Crystal & Symmetry & System & Theory & Density of states within about 0.4 eV of the Fermi level [states/eV per atom] \\
\hline
rhombohedral Ir$_{3}$S$_{8}$ & R-3 & nitrogen-on-sulfur substitution (3-fold site), 1 in every 24 substituted & r2SCAN+SOC & 0.209 \\
monoclinic ordered Sr$_{1.5}$Ca$_{1.5}$Sn$_{5}$ & C2 & - & LDA & 0.408 \\
tetragonal Ga$_{4}$La$_{2}$NiPt$_{3}$ & P-4m2 & neutral gallium self-interstitial, calculated in a cell of 30 atoms & r2SCAN+rVV10 & 0.557 \\
CaYSn2 & P4/mmm & As substituting for Sn, 1 in 16 & r²SCAN & 0.555 \\